tetragonal Ca2AgSn in P4/mmm; HISS; calculated VBM–CBM gap 0.00 eV
ZrNi4Au in F-43m; r2SCAN+rVV10; calculated VBM–CBM gap 0.00 eV
PNO in I212121, -1% biaxial strain in the (010) plane; HSEsol; calculated VBM–CBM gap 6.60 eV
monoclinic SrGe2I6 in C2/m; DD-RSH-CAM; calculated VBM–CBM gap 3.36 eV
triclinic Cd5HgS4Te2 in P1; WC (remark: doubtful: the gap is so narrow that the bands may be crossed or inverted); calculated VBM–CBM gap 0.13 eV
Sr2Zn2BiSbF2 in P4mm; HSE06; calculated VBM–CBM gap 0.47 eV
LaCuSnS3 in Ama2, on the lattice of YCuSnS3; r2SCAN (remark: doubtful: a control may not isolate what it is meant to, or may not be quite as described); calculated VBM–CBM gap 1.38 eV
trigonal GaAl3As3Sb in P3m1, +2.4% (0001) biaxial strain, out-of-plane dimension fixed; B1WC; calculated VBM–CBM gap 0.83 eV
1T-VSe2, uniaxial ε_[0001] = +2%, ε_⊥ = 0; MGGAC; calculated VBM–CBM gap 0.00 eV
tetragonal Zr2GeAsTe2 in P-4m2; r2SCAN+D3(BJ); calculated VBM–CBM gap 0.00 eV
orthorhombic NbPt2 in Immm, +2% [010] uniaxial strain; PBEsol+DMFT; calculated VBM–CBM gap 0.00 eV
ZrSnSe2Te2 in C2/m; optB86b-vdW; calculated VBM–CBM gap 0.00 eV